Simulation summary

Fe$_{2}$MnTlBr$_{8}$ in #8
functional: r2SCAN+U+rVV10
energy above the convex hull: 71 meV atom⁻¹
density: 4.50 g/cm³
formation energy with SOC: -0.826 eV/atom

TaMnFeCo in F-43m
functional: r2SCAN meta-GGA
average QTAIM charge of Ta: 1.01 e
average QTAIM charge of Mn: 0.36 e
average QTAIM charge of Fe: -0.63 e
average QTAIM charge of Co: -0.74 e

AlAuZr$_{2}$ in #47
functional: r2SCAN meta-GGA
DOS at the Fermi level: 0.70 per eV per atom

AuAg$_{2}$Ca in #63
functional: r2SCAN meta-GGA
ħω_p (intraband, unscreened): 4.77 eV
unscreened plasma energy (minimum over polarisation directions): 3.57 eV
lowest-energy plasmon: 7.88 eV
localised surface plasmon Q factor (−ε$_{1}$/ε$_{2}$) for 633 nm light: 0.78
total solar absorptance of an opaque surface: 30 %
VLT (10 nm film): 31 %